Computed values

According to r²SCAN with HSE06's shift, non-crystalline SiB4.375C7.125 (2.946 g/cc) (remark: a learned potential made the glass; this method failed a lab check: refractive index) has a refractive index n at λ = 633 nm of 3.278. At the r2SCAN level, a-FeCoB (atomic ratio Fe:Co:B = 81:6:13) (remark: a learned potential made the glass) shows a mass density of 7.540 g/cm^3, a mean coordination number ⟨r⟩ of 12.4, an average distance between bonded atoms of 2.508 Å and a formation energy of 0.0582 eV/atom. According to r²SCAN with HSE06's shift, non-crystalline Zr16.3Ti11.4Nb4.9O67.5 (remark: a learned potential made the glass) has a calculated optical band gap (Tauc) of 4.25 eV and a refractive index n at λ = 633 nm of 2.249. According to r²SCAN with HSE06's shift, non-crystalline La35.8Zr3.5O60.7 (remark: a learned potential made the glass) has a calculated optical band gap (Tauc) of 5.05 eV and a refractive index n at λ = 633 nm of 2.089. According to r2SCAN, amorphous Si52La31Ti17 oxide (remark: a learned potential made the glass) has a static dielectric constant ε_0 of 11.3. According to r²SCAN+rVV10, non-crystalline Si23.9B11.3O64.8 (remark: a learned potential made the glass) has a mass density of 2.133 g/cm^3, a tensile modulus of 51.3 GPa, a mean coordination of the cations of 3.67, an average distance between bonded atoms of 1.554 Å and a formation energy of -2.84 eV/atom. At the r2SCAN level, non-crystalline GaGeSiSe (atomic ratio Ga:Ge:Si:Se = 11:25:5:59) (remark: a learned potential made the glass) shows a static dielectric constant ε_0 of 12.9. At the r²SCAN with HSE06's shift level, non-crystalline GeAsSbTe (atomic ratio Ge:As:Sb:Te = 11:39:11:39) (remark: a learned potential made the glass) shows a refractive index n at λ = 1550 nm of 4.441. At the r²SCAN+rVV10 level, amorphous Al68Ta27Hf5 oxide (remark: a learned potential made the glass) shows a mass density of 5.175 g/cm^3, a tensile modulus of 135 GPa, a mean coordination of the cations of 4.93, an average distance between bonded atoms of 1.879 Å and a formation energy of -3.17 eV/atom. At the r²SCAN+rVV10 level, non-crystalline Pb20Zr20O60 (remark: a learned potential made the glass) shows a mass density of 6.818 g/cm^3, a tensile modulus of 58.5 GPa, a mean coordination of the cations of 5.32, an average distance between bonded atoms of 2.234 Å and a formation energy of -2.64 eV/atom. According to r²SCAN+rVV10, non-crystalline AgGeS (atomic ratio Ag:Ge:S = 10:17:73) (remark: a learned potential made the glass) has a mass density of 3.165 g/cm^3, a tensile modulus of 21.3 GPa, a mean coordination number ⟨r⟩ of 2.78, an average distance between bonded atoms of 2.297 Å and a formation energy of -0.101 eV/atom. According to r²SCAN with HSE06's shift, non-crystalline GeTe (atomic ratio Ge:Te = 18:82) (remark: a learned potential made the glass) has a refractive index n at λ = 1550 nm of 4.425. At the r²SCAN+rVV10 level, non-crystalline Si21.7Zn7.7P5.6O65 (remark: a learned potential made the glass) shows a mass density of 2.670 g/cm^3, a tensile modulus of 53.1 GPa, a mean coordination of the cations of 3.98, an average distance between bonded atoms of 1.678 Å and a formation energy of -2.62 eV/atom. At the r²SCAN+rVV10 level, amorphous Ga52Si28W20 oxide (remark: a learned potential made the glass) shows a mass density of 4.264 g/cm^3, a tensile modulus of 52.7 GPa, a mean coordination of the cations of 4.38, an average distance between bonded atoms of 1.803 Å and a formation energy of -2.28 eV/atom. At the r²SCAN with HSE06's shift level, amorphous Si84Al16 oxynitride with 59% N (remark: a learned potential made the glass) shows a calculated optical band gap (Tauc) of 5.15 eV and a refractive index n at λ = 633 nm of 1.849. According to r2SCAN, amorphous Ta52Au48 (remark: a learned potential made the glass) has a mass density of 17.12 g/cm^3, a mean coordination number ⟨r⟩ of 12.1, an average distance between bonded atoms of 2.931 Å and a formation energy of 0.0528 eV/atom. At the r²SCAN with HSE06's shift level, non-crystalline Si22.1Al10.7Y2.8O64.4 (remark: a learned potential made the glass) shows a calculated optical band gap (Tauc) of 6.58 eV and a refractive index n at λ = 633 nm of 1.571. According to r²SCAN with HSE06's shift, amorphous Ge50Te45S5 (remark: a learned potential made the glass) has a refractive index n at λ = 1550 nm of 4.688. According to r2SCAN, amorphous B50Y32Al18 oxynitride with 20% N (remark: a learned potential made the glass) has a static dielectric constant ε_0 of 11.0. At the r²SCAN+rVV10 level, amorphous Si63K30Al7 oxide (remark: a learned potential made the glass) shows a mass density of 2.366 g/cm^3, a tensile modulus of 46.6 GPa, a mean coordination of the cations of 4.85, an average distance between bonded atoms of 2.168 Å and a formation energy of -2.87 eV/atom. At the a learned potential level, non-crystalline GaGeSbS (atomic ratio Ga:Ge:Sb:S = 7:9:22:62) shows a mass density of 3.576 g/cm^3, a number of atoms per unit volume of 37.08 atoms/nm³ and an average coordination of 2.622. At the r2SCAN level, amorphous Si52B38P10 oxide (remark: a learned potential made the glass) shows a static dielectric constant ε_0 of 3.66. At the r²SCAN with HSE06's shift level, non-crystalline Si21.7Y13.9O64.3 (remark: a learned potential made the glass) shows a calculated optical band gap (Tauc) of 6.45 eV and a refractive index n at λ = 633 nm of 1.687. According to r²SCAN with HSE06's shift, non-crystalline SiAsSe (atomic ratio Si:As:Se = 45:25:30) (remark: a learned potential made the glass) has a refractive index n at λ = 1550 nm of 2.906.